Formula	Case	Method	Mean B–N distance (defect B to 3 N neighbours) [Å]	Mean O–Ga distance (defect O to 3 Ga neighbours) [Å]
gallium mononitride	O_N–B_Ga center, charge +1, Cs symmetry	PBEsol at r²SCAN's lattice	1.534	1.934